{"compound": "MoCoSi", "space_group": "Pnma, No. 62", "system": "(100) facet, slab thickness = 12.1 Å", "method": "PET-OMat-S (machine-learned potential)", "surface energy [J/m2]": 3.13}
{"compound": "Ta2NbVO10", "space_group": "Pm, No. 6", "method": "GGA-PBE", "remark": "doubtful: it includes the strain energy of another functional's geometry", "formation energy [eV/atom]": -2.61}
{"compound": "C14 HfOs2", "system": "Ti at the Hf position (Ti(Hf)), 1/12 substitution", "method": "PW91", "remark": "doubtful: it includes the strain energy of another functional's geometry", "substitution energy [eV]": 0.57}
{"compound": "Ba2NaOsO6", "space_group": "Fm-3m", "system": "neutral Ba vacancy, 30-atom cell", "method": "WC", "net spin moment of the cell [μB]": 0.002, "largest spin moment on one atom [μB]": 0.001}
{"compound": "S", "space_group": "P3221, No. 154", "system": "substitutional Bi atom (Bi(S)), 1/27 substitution", "method": "MACE-MPA-0+D3(BJ) (machine-learned potential)", "substitution energy [eV]": -0.18}
{"compound": "PdAuSn8", "space_group": "C222, No. 21", "method": "revPBE", "remark": "doubtful: it includes the strain energy of another functional's geometry", "formation energy [eV/atom]": -0.11}
{"compound": "Ta2Si", "space_group": "I4/mcm, No. 140", "system": "(100) facet, slab thickness = 9.2 Å", "method": "GGA-PBEsol", "surface energy [J/m2]": 3.39}
{"compound": "LiBiSeTe", "space_group": "Pmn21", "system": "(100) surface, 6.7 Å film", "method": "LDA", "ionization potential [eV]": 5.09}
{"compound": "L12 Pt3Fe", "space_group": "Pm-3m, No. 221", "method": "revPBE", "remark": "doubtful", "density of states within about 0.4 eV of the Fermi level [states/eV per atom]": 0.977, "spin polarisation near the Fermi level [%]": -32.52}
{"compound": "ZnSnO3", "space_group": "C2/m, No. 12", "method": "MACE-MPA-0 (machine-learned potential)", "formation energy [eV/atom]": -1.70}
{"compound": "PbSnTe2", "space_group": "R-3m, No. 166", "system": "(11-20) facet, slab thickness = 6.7 Å", "method": "SevenNet-0 (machine-learned potential)", "surface energy [J/m2]": 0.30}
{"compound": "Ba3P4", "space_group": "Fdd2, No. 43", "system": "(010) facet, slab thickness = 4.6 Å", "method": "r²SCAN", "ionization potential [eV]": 2.75}